## alpha-Ga2O3 in R-3c, interstitial O
hybrid DFT (HSE06) results
(2+/1+) thermodynamic transition level above the valence band edge: 0.46 eV
(2+/1+) thermodynamic transition level below the conduction band edge: 4.17 eV
(1+/0) thermodynamic transition level above the valence band edge: 1.33 eV
(1+/0) thermodynamic transition level below the conduction band edge: 3.29 eV
(0/2−) thermodynamic transition level above the valence band edge: 3.52 eV
(0/2−) thermodynamic transition level below the conduction band edge: 1.10 eV

## PtS (platinous sulfide) in P42/m, Pt(i) center, growth conditions most conducive to defect formation
r2SCAN with HSE06 band edges results
remark: further charges may be stable
ΔEf(q = +3) with the Fermi energy at the VBM: 2.14 eV
ΔEf(q = +2) with the Fermi energy at the VBM: 1.68 eV
ΔEf(q = +1) with the Fermi energy at the VBM: 2.15 eV
ΔEf(q = 0) with the Fermi energy at the VBM: 3.17 eV

## SnI2O6F2 in P21
r2SCAN+rVV10 results
first-neighbor distance r(I–O): 1.81 angstrom
first-neighbor distance r(Sn–F): 1.97 angstrom

## Sr2Ni(PO4)2(010) slab in P21/c, Sr termination above O, from the bulk band edges
r2SCAN+U results
E_vac − E_CBM: 1.50 eV